1. L12 Pd$_3$Pt: SevenNet-0 (machine-learned potential) energy of mixing from Pd and Pt in the Fm-3m structure -15.61 meV/atom